Calculated properties

Compound  Symmetry  Method  Remark  Energy of mixing from MgZn2Se2Te and MgZn2Se2S in the Imm2 structure [meV/atom]
Mg2SSe4TeZn4  Cm, #8  r²SCAN+D3(BJ)  doubtful: it includes the strain energy of another functional's geometry  9.298